PBE0-D3(BJ)//ωB97X-D3(BJ) predicts that the gas-phase reaction Hf(N(CH3)2)3Cp + Si(NH2)4 → Hf(N(CH3)2)2(NH2)Cp + Si(NH2)3(N(CH3)2) (second reactant: a molecular model of an amino group; surface modeled: silicon nitride) (remark: not checked against measurements; DFT didn't confirm the whole path) has a H(TS) − ΣH(isolated starting reactants) at 298 K for step 1 of 2 on the singlet path of 0.0 kJ mol⁻¹.
PW6B95-D3(BJ)//ωB97X-D3(BJ) predicts that the gas-phase protolysis Mo((CH3)3CN)2Cl2 + N2H4 → Mo((CH3)3CN)2(NH2NH)Cl + HCl (remark: the same calculation in ωB97M-V missed its lab check on activation energies) has a H(TS) − ΣH(isolated starting reactants) at 298 K for step 2 of 2 on the singlet path of 24.0 kJ mol⁻¹.
r2SCAN-D4//ωB97X-D3(BJ) (ωB97X-V for some structures) predicts that the ligand-exchange pathway from WBr5 + Al(CH3)3 to W(CH3)Br4 + Al(CH3)2Br in the gas phase (remark: not checked against measurements; part of the path wasn't followed, so the barrier may be higher; strong spin-orbit coupling is left out) has a transition-state enthalpy at 298 K (relative to the separated reactants, doublet path) of -36.5 kJ/mol.
ωB97M-V//ωB97X-D3(BJ) predicts that the gas-phase protolysis Ru(CH2CHCH2)2(cod) + HI → Ru(CH2CHCH2)(cod)I + CH3CHCH2 (cod: 1,5-cyclooctadiene) (remark: this method missed its lab check on activation energies) has a H(TS) − ΣH(isolated starting reactants) at 298 K for step 1 of 2 on the singlet path of 41.1 kJ mol⁻¹.
PW6B95-D3(BJ)//ωB97X-D3(BJ) gives the gas-phase reaction Hf(CH3)2Cp2 + SiCl(OSiH3)3 → Hf(CH3)2CpCl + Si(OSiH3)3(cyclo[CHCHCHCHCH]) (second reactant: a molecular model of a chloride; surface modeled: silica) (remark: not checked against measurements) a H(TS) − ΣH(isolated starting reactants) at 298 K for step 2 of 2 on the singlet path of 130.6 kJ mol⁻¹.
ωB97M-V//ωB97X-D3(BJ) predicts that the ligand-exchange pathway from CrO2Cl2 + AlH(CH3)2 to CrH(O)2Cl + Al(CH3)2Cl in the gas phase (remark: not checked against measurements; one step's saddle wasn't found in DFT) has a H(TS) − ΣH(isolated starting reactants) at 298 K for step 1 of 2 on the singlet path of -17.2 kJ mol⁻¹.
PBE0-D3(BJ)//ωB97X-D3(BJ) gives the gas-phase ligand exchange Ir(acac)(cod) + AlCl3 → Ir(cod)Cl + Al(acac)Cl2 (acac: acetylacetonate, cod: 1,5-cyclooctadiene) (remark: not checked against measurements; a lower saddle may exist) a H(TS) − ΣH(isolated starting reactants) at 298 K for step 2 of 2 on the singlet path of -134.1 kJ mol⁻¹.
ωB97M-V//ωB97X-D3(BJ) predicts that the gas-phase ligand exchange Ir(Me-amd)(CO)2 + SiH3N(CH3)2 → Ir(N(CH3)2)(CO)2 + SiH3N(C(CH3)(NCH3))(CH3) (Me-amd: N,N'-dimethylacetamidinate) (remark: not checked against measurements; a far lower saddle may exist) has a H(TS) − ΣH(isolated starting reactants) at 298 K for step 2 of 2 on the singlet path of 60.1 kJ mol⁻¹.